Computed values

crystal, space group, case, theory, electronic density of states near the Fermi level (within about 0.4 eV) [states/eV per atom], electron spin polarization in an energy window around E_F [%], max. atomic spin moment m_s [μ_B]
Co6FeGa3, P21/m, uniaxial [100] strain of +3%, DFT-HSE06, 0.278, -15.29, 3.267